Within r2SCAN+rVV10, trimethylgallium adsorbed on a full inhibitor layer of aniline (bound by aniline + OH* → C6H6N* + H2O; 4.2 per nm²) on amorphous HfO2 with 6.7 OH per nm² (1.19 nm² cell) (remark: not checked against measurements; one patch of a glass that a learned potential made) is found to have an adsorption energy for molecular (undissociated) adsorption, negative if favorable of -0.57 eV. Within r2SCAN+rVV10, H2 adsorbed on methylated amorphous SiO2 (a model of SiOCH), with 2.8 Si-CH3 and 1.4 OH per nm², carrying the product of O-H* + Mo(cht)(CO)3 → O-Mo(CO)3(cht·H)* (1.45 nm² cell) (remark: not checked against measurements; one patch of a glass that a learned potential made; the precursor's own reaction is doubtful; the slab may have a lower form) is found to have an adsorption energy for molecular (undissociated) adsorption, negative if favorable of -0.07 eV. Tetrakis(dimethylamido)zirconium adsorbed on a full inhibitor layer of butanethiol (bound by BuSH → C4H9S* + ½ H2; 6.1 per nm²) on bare W(110) (1.48 nm² cell) was studied in optB88-vdW//r2SCAN+rVV10 (remark: not checked against measurements), where its adsorption energy for molecular (undissociated) adsorption, negative if favorable equals -0.68 eV. Dichlorodimethylsilane adsorbed on bare Cu(111) (0.88 nm² cell) was studied in rev-vdW-DF2//r2SCAN+rVV10 (remark: this method missed its lab check on desorption), where its adsorption energy for molecular (undissociated) adsorption, negative if favorable equals -0.39 eV.